r2SCAN + T-matrix and Boltzmann transport predicts that substitutional nitrogen on the oxygen site (N_O) in baddeleyite (ZrO₂) (three-coordinate oxygen site, charge state -1, defect density 1 × 10^20 cm^-3, without electron-phonon scattering, orientationally averaged) (remark: this method missed its lab check on dopants that give free carriers; the host's anharmonic force constants fit less well than usual) has a lattice thermal conductivity κL at 300 K in the mass-only approximation for defect scattering of 10.8 W/m-K. transition-state theory on HSE06-D3(BJ)//r2SCAN+rVV10 gives tetraisopropoxohafnium adsorbed on AlN(0001), with NH2 on three in four of the top Al atoms and NH3 on the rest (1.00 nm² cell) (remark: not checked against measurements; crowded by its periodic images; the polar slab has an unscreened field) an Arrhenius activation energy Ea,des for desorption of the intact molecule, T = 250 °C of 1.33 eV, a log10 k_des (k_des in s⁻¹) for desorption of the intact molecule at 150 °C of 4.9, a log10 k_des (k_des in s⁻¹) for desorption of the intact molecule at 250 °C of 8.0, a log10 k_des (k_des in s⁻¹) for desorption of the intact molecule at 350 °C of 10.0 and a log10 k_des (k_des in s⁻¹) for desorption of the intact molecule at 450 °C of 11.5. DFT (PBEsol) predicts that barium copper phosphide (BaCu₈P₄) [I4/m, #87] (relaxed using the r2SCAN functional) has a ρ₀λ product along a (constant mean free path approximation) of 30.3 ×10⁻¹⁶ Ω m², a ρλ along the c axis at constant λ of 12.6 ×10⁻¹⁶ Ω m² and a ρλ (constant λ, from direction-averaged σ) of 20.6 ×10⁻¹⁶ Ω m². DD-r2SCAN predicts that substitutional rhenium on the hafnium site (Re_Hf) in monoclinic HfO₂ [P2₁/c, #14] (N↑ − N↓ equivalent to 1 μB at q = -2 and 0 μB at q = -3, higher-lying local minimum at q = -2) (remark: one charge is never the lowest (negative U)) has a charge-state transition level (2-/3-) referenced to the VBM of 5.40 eV and a charge-state transition level (2-/3-) under the CBM of 1.18 eV. r2SCAN meta-GGA gives H in an interstitial site at the (101) twin boundary of MnP-structured NiSi (1 solute atom per 1.01 nm²) (remark: not checked against measurements; the fracture surfaces are metastable) a free-surface minus interface segregation energy per solute atom (Rice-Wang, negative = embrittling), with the solute at its as-cleaved surface site of -0.53 eV, an areal change in separation energy caused by the solute, with no solute rearrangement to other sites on the fracture surface of -0.08 J m-2 and a ΔE_seg,FS of an interstitial solute from bulk NiSi, no solute repositioning after cleavage (negative if bound) of -1.31 eV. B2GP-PLYP-D3(BJ)//ωB97X-D3(BJ) predicts that the gas-phase dissociation SiMe2(OMe)2 → SiMe(OMe)2 + CH3 (remark: not checked against measurements) has a 0 K bond dissociation energy of 3.98 eV. rev-vdW-DF2 gives Al(Me-amd)(CH3) adsorbed on Rh(111) (Me-amd: N,N'-dimethylacetamidinate) a carbon–carbon bond length in the adsorbate of 1.51 Å. r2SCAN meta-GGA predicts that diffusion of interstitial titanium in wurtzite GaN [P6₃mc, #186] (path: the lowest for long-range travel within one plane, charge +2) (remark: a change of spin could lower the barrier; not checked against measurements) has an E_mig of 1.97 eV and a pressure derivative of the migration barrier, dE_m/dP of 6.7 Å3. rev-vdW-DF2 gives the surface reaction SiH₂I₂* → SiH₂I* + I* on the Ni-terminated δ-Ni₂Si(100) surface (axes b < a < c) (remark: not checked against measurements; an adsorbate has partly split; a pose with a barely broken bond is lower) a reaction energy for separately adsorbed reactants and products of -1.00 eV. ωB97M-V//ωB97X-D3(BJ) predicts that BHF⁺ formation from gas-phase BHF₂ (e⁻ + BHF₂ → BHF⁺ + F + 2e⁻) (remark: not checked against measurements) has a thermodynamic threshold (T = 0 K) of 15.27 eV. ωB97M-V//r2SCAN+rVV10 gives the etch step (*Si)2(*SiH)GeH + H2O2(g) → (*Si)(*SiH)GeH(OH) + *Si(OH) (H2O2 breaking the Ge-Si back bond; Ge in place of the reacting Si atom) on H-terminated Si(100)-(2×1), one H per dimer atom (surface unit cell of 1.18 nm²) (remark: not checked against measurements) an adsorption energy before reaction (negative if bound) of -0.30 eV and an energy of reaction, separated reactants to product of -3.49 eV. ωB97X-D3(BJ) gives gaseous SiH3(OiPr) (name: isopropoxysilane) a zero-point energy correction of 3.390 eV. r2SCAN meta-GGA predicts that an O atom (bonded to 2 In and 1 Ga; 2.39 Å from the defect) at interstitial H (charge -1; as a hydroxyl; nearest metals Ga at 2.4 Å, In at 2.5 Å, Ga at 3.0 Å, In at 3.3 Å and Ga at 3.3 Å) in amorphous oxide with a metal composition of In:Ga:Zn = 1:2:1 (remark: such values missed their lab check; a learned potential made the glass; metals trap two of the electrons, and in HSE06 such forms are almost never as stable as charge +1; includes a lasting rearrangement of the glass) has a ¹⁷O QCC (C_Q) of 5.73 MHz and an EFG tensor asymmetry of 0.54. dielectric-dependent range-separated hybrid r2SCAN gives CH on N's site in free-standing monolayer h-BN a charge state with the lowest formation energy at midgap EF of 0.00 e and an only stable charge state of 0.00 e. rev-vdW-DF2 predicts that SiH3I adsorbed on Si-terminated PtSi(011) (axes b < a < c) (remark: this method missed its lab check on binding energies) has a harmonic Gibbs free energy of adsorption at 10 Pa and 200 °C of 0.67 eV, a harmonic Gibbs free energy of adsorption at 10 Pa and 300 °C of 0.90 eV and a harmonic Gibbs free energy of adsorption at 10 Pa and 400 °C of 1.12 eV. rev-vdW-DF2//r2SCAN+rVV10 gives the reaction Hf(OiPr)4 → C12H27HfO4* + H* (by C-H scission; Hf(OiPr)4 = tetraisopropoxohafnium) at a full inhibitor layer of acetylacetone (enol) (bound by Hacac → C5H7O2* + ½ H2; 2.7 per nm²) on clean Cu(111) (1.48 nm² surface unit cell) (remark: not checked against measurements; an unconfirmed saddle; the inhibitors move aside, over an unknown barrier) a ΔE‡ relative to the separated reactants of 0.27 eV, an activation barrier from the adsorbed state of 1.01 eV and an ETS(inhibited) − ETS(uninhibited), each at its best site of 0.67 eV. r2SCAN+rVV10 predicts that (cyclopentadienyl)tris(dimethylamido)hafnium adsorbed on a full inhibitor layer of pivalic acid (bound by tBuCOOH + OH* → C5H9O2* + H2O; 2.8 per nm²) on amorphous SiO₂ film surface with an areal OH density of 4.1/nm² (1.45 nm² surface unit cell) (remark: not checked against measurements; one patch of a glass that a learned potential made; the slab has a lower form) has an adsorption energy for molecular (undissociated) adsorption, negative if favourable of -0.89 eV. DFT (PBEsol) predicts that Mo/V(110) (single adatom) (remark: the same calculation in r2SCAN+rVV10 missed its lab check on metal adatoms) has an adatom binding energy relative to the free atom (negative = bound) of -5.896 eV. r2SCAN + Boltzmann transport with a constant mean free path predicts that nickeline (NiAs) [P6₃/mmc, #194] (relaxed using the r2SCAN functional) (remark: this method missed its lab check; the lattice has imaginary phonons at 295 K in one or more functionals; the mean Hall coefficient's sign depends on the scattering that is assumed; the bands' parts of the mean Hall coefficient nearly cancel, so unequal scattering could change even its sign) has an ordinary low-field Hall coefficient RH for B ∥ a at 295 K (negative for electrons) of 0.136 ×10⁻¹⁰ m³/C, a low-field ordinary Hall coefficient RH at 295 K for B ∥ c of -1.38 ×10⁻¹⁰ m³/C and a direction-averaged ordinary low-field Hall coefficient RH at 295 K (negative for electrons) of -0.371 ×10⁻¹⁰ m³/C. PBE0-D3(BJ)/SMD//B3LYP-D4 with no outer waters gives HO₂⁻ binding to [La(H₂O)₉]³⁺ in water to give [La(HO₂)(H₂O)₇]²⁺ with release of 2 H₂O (ligand, in any protonation state: peroxide) (remark: the same calculation in ωB97M-V/SMD missed its lab check; the method's mean absolute error on like measurements is 8.8 log units) a lg K for complex formation at 25 °C of 11.3. transition-state theory on r2SCAN+rVV10 predicts that the reaction N-SiH2I* + NH3 → N-SiH2(NH2)* + HI (co-reactant's ligand exchange; following N-H* + SiH2I2 → N-SiH2I* + HI; the grafted Si is bonded to one NH of the surface) on beta-Si₃N₄ (0001) surface, 6.0 NH₂/nm² + 6.0 NH/nm² (surface cell area 1.50 nm²) (remark: this method missed its lab check on barriers; the products lie above the transition state) has a log10[k(300 °C)/s⁻¹], starting from the adsorbed state of 7.7 and a log10[k(400 °C)/s⁻¹], starting from the adsorbed state of 8.2. HSE06 (relaxed in HSE06) predicts that a substitutional fluorine impurity (F_O) in low-density (5.24 g cm⁻³) amorphous InGaZnO₄ (O site with bonds to Zn (1.86, 1.89 Å) and In (2.05 Å) before defect formation, εF at the CBM, μ = ½E(F₂) and ½E(O₂)) (remark: a learned potential made the glass; not checked against measurements; one site in one model; includes a lasting rearrangement of the glass) has a ΔEf (charge -1) of 0.26 eV. rev-vdW-DF2//r2SCAN+rVV10 gives the reaction [O]* + MoCl5 → Cl* + [O]MoCl4 at a full inhibitor layer of butanoic acid (bound by nPrCOOH → C4H7O* + O* + ½ H2; 3.9 per nm²) on clean Mo(110) (1.54 nm² surface unit cell) (remark: not checked against measurements; the adsorbed precursor is ionized, so this holds only at about one per cell) an activation barrier from the adsorbed state of 0.89 eV. r2SCAN+rVV10//rev-vdW-DF2 predicts that the reaction Ru(CH2C(CH)CH2)* → Ru* + CH2C(CH)CH2* on Ru(0001) (remark: this method puts whole depositions too far uphill) has a reaction energy for separately adsorbed reactants and products of 0.29 eV. ωB97M-V//ωB97X-D3(BJ) predicts that the gas-phase dissociative ionization e⁻ + Al(iBu)Cl2 → Al(iBu)Cl + Cl⁺ + 2 e⁻ (remark: not checked against measurements) has a thermodynamic threshold (T = 0 K) of 18.16 eV. r2SCAN meta-GGA gives W on Ti's site in amorphous Ti47N33O20 (mean over sites) (remark: not checked against measurements; a learned potential made the glass; sites were chosen for an easy hop of the host's atom) a vacancy binding energy, Eb, with a neighbouring Ti vacancy (positive if attractive) of 0.07 eV. ωB97M-V/SMD//B3LYP-D4 with 12 explicit outer waters predicts that the neutral complex [MgF(OH)(H₂O)₄] in water (six-coordinate octahedral, total spin 0) has a net IAO charge on the outer-sphere waters of -0.03 e. r2SCAN+SOC + Boltzmann transport with a constant mean free path gives A15 Mo₃Ge [Pm-3n, #223] (relaxed using the r2SCAN functional) (remark: the same calculation in r2SCAN missed its lab check; the mean Hall coefficient's sign depends on the scattering that is assumed) an ordinary Hall coefficient R0 in the weak-field limit at 295 K (negative for electron-like carriers) of -0.398 ×10⁻¹⁰ m³/C. harmonic transition-state theory on RPBE//rev-vdW-DF2 predicts that the reaction SiCl2F2* → SiClF2* + Cl* on Si-terminated MnP-type RhSi(011) (axes b < a < c) (remark: the reactant is unbound in this method, so this means little) has a base-10 logarithm of the forward reaction rate constant in s⁻¹ at 200 °C of 1.7, a base-10 logarithm of the forward reaction rate constant in s⁻¹ at 300 °C of 3.6 and a base-10 logarithm of the forward reaction rate constant in s⁻¹ at 400 °C of 4.9. LC-ωPBE-D3(BJ)/SMD//B3LYP-D4 gives the aqueous cleavage of the In-P bond of In(OH)2(H2O)-PH2 (a cluster model of InP) by acid hydrolysis with H3O⁺ (3 further explicit waters, etchant at 1 mol/L, hydrolysis) (remark: this method missed its lab check; the metal has fewer neighbors than in many solids, so may react far more easily than its film; the metal may hold too few waters; ωB97M-V's barriers on metals are below measured ones) a largest free energy barrier at 25 °C measured from the reactants or any preceding minimum of 78.5 kJ/mol and a common logarithm of the transition-state theory (TST) rate per bond per second in 1 molar etchant at 25 °C of -1.0. r2SCAN-D4//ωB97X-D3(BJ) predicts that the gas-phase ion-pair formation e⁻ + Ru(C6H6)(chd) → Ru(C6H6)⁻ + chd⁺ + e⁻ (chd: 1,3-cyclohexadiene) (remark: not checked against measurements) has a thermodynamic threshold (T = 0 K) of 10.75 eV. rev-vdW-DF2//r2SCAN+rVV10 gives the reaction CH3* → CH2* + H* (decomposition of an adsorbed fragment; the group's H moves to a surface C atom that is bonded to its site) at the two atoms of one dimer (C-CH3 and bare C) on otherwise H-covered diamond(001)-2×1 (surface cell area 1.01 nm²) (remark: not checked against measurements) an energy change of the reaction of -0.26 eV.